{"formula": "KCeNiS3", "sg": "Cmcm", "xc": "r2SCAN", "energy above the convex hull [meV per atom]": 40, "cohesive energy per atom [eV per atom]": 4.62, "mass density [g/cm^3]": 3.82}
{"formula": "PaHBr6", "sg": "P-1", "xc": "r2SCAN+rVV10", "energy above the convex hull [meV per atom]": 13, "cohesive energy per atom [eV per atom]": 3.49, "mass density [g/cm^3]": 4.70, "formation energy with SOC [eV per atom]": -1.234}